crystal & space group & system & method & remark & result \\
\hline
CaHf4S8 & R-3m & (0001) surface, ending in 4 S over 4 Hf and, on the other side, ending in Ca over 4 S & r2SCAN meta-GGA & - & mean surface energy 0.43 J/m²; mean tensile surface stress averaged over directions -0.2 N/m \\
HoCu4Ag & F-43m & (111) surface, ending in Ag over Cu and, on the other side, ending in 3 Cu over Ho & r2SCAN meta-GGA & - & mean surface energy 1.53 J/m²; mean tensile surface stress averaged over directions 0.7 N/m \\
Zn₂GaO₂N (110) surface & Cmc2₁ & outermost layer ZnGaON, subsurface ZnGaON and, on the other side, outermost layer ZnO, subsurface ZnO & r2SCAN meta-GGA & - & mean surface energy 1.29 J/m²; filled surface states above valence top 0.13 eV; mean tensile surface stress averaged over directions -0.8 N/m \\
La₃Si₆N₁₁ (111) surface & P4bm & outermost layer a half layer of N, subsurface La and, on the other side, outermost layer a half layer of N, subsurface 2 La & r2SCAN meta-GGA & - & mean surface energy 1.72 J/m²; empty surface states below conduction bottom 1.37 eV; mean tensile surface stress averaged over directions -0.1 N/m \\
Ca₂NiAl₃ (0001) surface & P6₃/mmc & outermost layer Ni, subsurface Ca and, on the other side, outermost layer Ca, subsurface 3 Al & r2SCAN meta-GGA & - & mean surface energy 1.24 J/m²; mean tensile surface stress averaged over directions 1.0 N/m \\
BiSn₃Se₆ (001) surface & P2₁/m & outermost layer Se, subsurface Sn and, on the other side, outermost layer SnSe, subsurface SnSe₂ & r2SCAN+rVV10 & - & mean surface energy 0.27 J/m²; mean tensile surface stress averaged over directions 0.4 N/m \\
Ba₃Ga₄Si₂ (100) surface & C2/m & outermost layer Ba, subsurface Ga and Si and, on the other side, outermost layer Ga, subsurface Si & r2SCAN meta-GGA & - & mean surface energy 0.89 J/m²; mean tensile surface stress averaged over directions 0.1 N/m \\
B3 MgTe (210) surface & - & outermost layer a half layer of Mg, subsurface Te & r2SCAN+rVV10 & - & mean surface energy 0.62 J/m²; filled surface states above valence top 0.39 eV; mean tensile surface stress averaged over directions 0.5 N/m \\
Sc₃Ir₄Al (010) surface & Pmmm & outermost layer ScIr₂Al, subsurface Sc₂Ir₂ and, on the other side, outermost layer Sc₂Ir₂, subsurface ScIr₂Al & r2SCAN meta-GGA & - & mean surface energy 2.15 J/m²; mean tensile surface stress averaged over directions 3.4 N/m \\
Zr₄RhIr (101) surface & I422 & outermost layer Zr, subsurface Ir and, on the other side, outermost layer Zr, subsurface Rh & r2SCAN meta-GGA & - & mean surface energy 1.86 J/m²; mean tensile surface stress averaged over directions 2.0 N/m \\
Ag₃Sb₄F₂₄ (100) surface & I4̄3d & outermost layer 2 F (out of Sb₂F₄), subsurface 2 F, Ag, 2 F, Sb₂F₂ (out of Sb₂F₄) and 4 F and, on the other side, outermost layer 2 F (out of Sb₂F₄), subsurface 2 F, 2 F, Sb₂F₂ (out of Sb₂F₄) and 4 F & r2SCAN meta-GGA & The work function lies outside the usual range, so it may be wrong & mean surface energy 0.19 J/m²; mean tensile surface stress averaged over directions 0.3 N/m \\
MgNiIr (101) surface & Imma & outermost layer Ni, subsurface Mg and, on the other side, outermost layer Mg, subsurface NiIr₂ & r2SCAN meta-GGA & - & mean surface energy 1.80 J/m²; mean tensile surface stress averaged over directions 1.9 N/m \\